DFT results

Formula, Case, Method, Remark, Result
rs-MgO, "(111)-oriented film, in-plane lattice constants fixed to those of NbN, space group R-3m", GGA-PBEsol, not checked against measurements, total-energy difference (strained minus stress-free cell) 68.8 meV per formula unit; average in-plane stress (tensile positive) 13.5 GPa; externally imposed biaxial lattice strain (tension taken as positive) 4.06 %
rutile TiO2 supercell (8 formula units) with 1 Hf substituting for Ti, "P1 phase, epitaxially strained in the (101) plane to match MoO2", LDA, not checked against measurements; for one orientation of the dopants, total-energy difference (strained minus stress-free cell) 70.7 meV per formula unit; average in-plane stress (tensile positive) 9.5 GPa; imposed in-plane lattice strain via the basal cell edge (+ = tensile) 4.96 %; ε_in-plane imposed through lattice constant c (tensile strain positive) -6.68 %
Ruddlesden-Popper phase Sr5Ti4O13, "(001) film at -3% biaxial strain, space group Ccce", LDA, not checked against measurements, total-energy difference (strained minus stress-free cell) 488.6 meV per formula unit; average in-plane stress (tensile positive) -9.8 GPa
"rs-MgO (16-f.u. supercell, 4 Mg replaced with Be)", "single quasirandom cell, (001) film, biaxial strain ε_∥ = +1%, SG P1", r²SCAN+rVV10, not checked against measurements, total-energy difference (strained minus stress-free cell) 2.9 meV per formula unit; average in-plane stress (tensile positive) 2.6 GPa
SrTiO3 (perovskite), "(001) film at +2% biaxial strain, space group Ima2", r²SCAN+rVV10, not checked against measurements, total-energy difference (strained minus stress-free cell) 34.2 meV per formula unit; average in-plane stress (tensile positive) 4.4 GPa
Ruddlesden-Popper phase Ca3Hf2O7, "(001) film at +2% biaxial strain, space group Cmc21", r²SCAN+rVV10, not checked against measurements, total-energy difference (strained minus stress-free cell) 137.1 meV per formula unit; average in-plane stress (tensile positive) 5.6 GPa
Hf-substituted anatase TiO2 (1 Hf on Ti sites per 8 formula units), "(101) film, -2% epitaxial strain, Cm phase", r²SCAN+rVV10, not checked against measurements, total-energy difference (strained minus stress-free cell) 24.1 meV per formula unit; average in-plane stress (tensile positive) -5.4 GPa
perovskite cell of 4 SrTiO3 units with 1 of its titanium atoms replaced by zirconium, "film orientation: (111), biaxial strain: -2%, SG: P1", GGA-PBEsol, not checked against measurements; for one orientation of the dopants, total-energy difference (strained minus stress-free cell) 46.8 meV per formula unit; average in-plane stress (tensile positive) -6.3 GPa
TiO2 anatase, "pseudomorphic (101) layer, equibiaxial strain -2%, crystal symmetry C2/m", GGA-PBEsol, not checked against measurements, total-energy difference (strained minus stress-free cell) 23.7 meV per formula unit; average in-plane stress (tensile positive) -5.5 GPa
Al/F co-substituted rutile TiO2 (1 Ti-site Al and 1 O-site F per 8 f.u.), "coherent epitaxial (101) film on SnO2, most stable of the arrangements tested, P1 structure", LDA, not checked against measurements; for one orientation of the dopants, total-energy difference (strained minus stress-free cell) 145.0 meV per formula unit; average in-plane stress (tensile positive) 12.9 GPa; imposed in-plane lattice strain via the basal cell edge (+ = tensile) 4.13 %; ε_in-plane imposed through lattice constant c (tensile strain positive) 9.52 %
rutile modification of TiO2, "(100) film strained 50% of the way to the lattice of MoO2, space group Pnnm", LDA, not checked against measurements, total-energy difference (strained minus stress-free cell) 35.9 meV per formula unit; average in-plane stress (tensile positive) -4.3 GPa; imposed in-plane lattice strain via the basal cell edge (+ = tensile) 2.89 %; ε_in-plane imposed through lattice constant c (tensile strain positive) -2.76 %
rutile TiO2 supercell (8 formula units) containing 1 oxygen vacancy and 2 Y substituting for Ti, "0% biaxially strained (110) film, most stable arrangement identified, orthorhombic Imm2", LDA, not checked against measurements; for one orientation of the dopants, total-energy difference (strained minus stress-free cell) 0.0 meV per formula unit; average in-plane stress (tensile positive) 0.0 GPa
rutile modification of TiO2, "epitaxial (111) film with 25% of the strain needed to match IrO2, C2/m symmetry", r²SCAN+rVV10, not checked against measurements; its symmetry isn't settled, total-energy difference (strained minus stress-free cell) 2.2 meV per formula unit; average in-plane stress (tensile positive) -0.5 GPa; imposed in-plane lattice strain via the basal cell edge (+ = tensile) -0.60 %; ε_in-plane imposed through lattice constant c (tensile strain positive) 1.78 %
Ruddlesden-Popper phase Ca2HfO4, "(001) epilayer with 0% biaxial strain, Pbca structure", r²SCAN+rVV10, not checked against measurements, total-energy difference (strained minus stress-free cell) 9.0 meV per formula unit; average in-plane stress (tensile positive) 0.0 GPa
rutile modification of TiO2, "(111) film strained 50% of the way to the lattice of SnO2, space group Cc", LDA, not checked against measurements, total-energy difference (strained minus stress-free cell) 49.4 meV per formula unit; average in-plane stress (tensile positive) 8.9 GPa; imposed in-plane lattice strain via the basal cell edge (+ = tensile) 1.90 %; ε_in-plane imposed through lattice constant c (tensile strain positive) 4.67 %
PbTiO3 (perovskite), "pseudomorphic (001) layer, equibiaxial strain -3%, crystal symmetry P4mm", r²SCAN+rVV10, not checked against measurements; functionals give different forms of the perovskite cell, total-energy difference (strained minus stress-free cell) 0.4 meV per formula unit; average in-plane stress (tensile positive) -0.3 GPa
rutile TiO2 supercell (16 formula units) containing 1 oxygen vacancy and 2 Al substituting for Ti, "lowest arrangement found, (110) film at -2% biaxial strain, space group Fmm2", LDA, not checked against measurements; the rutile cell can't hold a distortion that may lower it; for one orientation of the dopants, total-energy difference (strained minus stress-free cell) 42.6 meV per formula unit; average in-plane stress (tensile positive) -11.5 GPa
rutile modification of TiO2, "epitaxial (111) film with 50% of the strain needed to match WO2, C2/c symmetry", r²SCAN+rVV10, not checked against measurements, total-energy difference (strained minus stress-free cell) 31.7 meV per formula unit; average in-plane stress (tensile positive) 5.5 GPa; imposed in-plane lattice strain via the basal cell edge (+ = tensile) 3.31 %; ε_in-plane imposed through lattice constant c (tensile strain positive) -3.03 %
rutile TiO2 supercell (8 formula units) containing 1 oxygen vacancy and 2 Al substituting for Ti, "lowest-energy configuration found, (100) film under -2% biaxial strain, space group P1", GGA-PBEsol, not checked against measurements, total-energy difference (strained minus stress-free cell) 21.7 meV per formula unit; average in-plane stress (tensile positive) -5.7 GPa
Ruddlesden-Popper phase Sr4Ti3O10, "(001)-oriented film, in-plane lattice constants fixed to those of SrRuO3, space group I4/mmm", r²SCAN+rVV10, not checked against measurements, total-energy difference (strained minus stress-free cell) 7.9 meV per formula unit; average in-plane stress (tensile positive) 1.4 GPa; externally imposed biaxial lattice strain (tension taken as positive) 0.42 %
CaZrO3 (perovskite), "pseudomorphic (111) layer, equibiaxial strain -2%, crystal symmetry P21/c", GGA-PBEsol, not checked against measurements, total-energy difference (strained minus stress-free cell) 35.0 meV per formula unit; average in-plane stress (tensile positive) -4.6 GPa
GdScO3 (perovskite), "pseudomorphic (001) layer, equibiaxial strain -2%, crystal symmetry P21/m", GGA-PBEsol, not checked against measurements, total-energy difference (strained minus stress-free cell) 47.6 meV per formula unit; average in-plane stress (tensile positive) -6.2 GPa
Ruddlesden-Popper Sr3Ti2O7, "(001) film at 0% biaxial strain, space group I4/mmm", r²SCAN+rVV10, not checked against measurements, total-energy difference (strained minus stress-free cell) 0.0 meV per formula unit; average in-plane stress (tensile positive) 0.0 GPa
rutile TiO2 with 2 Ga for Ti and 1 O vacancy in 8 formula units, "lowest arrangement found, (110) film at -2% biaxial strain, space group Cm", GGA-PBEsol, not checked against measurements; for one orientation of the dopants, total-energy difference (strained minus stress-free cell) 38.7 meV per formula unit; average in-plane stress (tensile positive) -10.1 GPa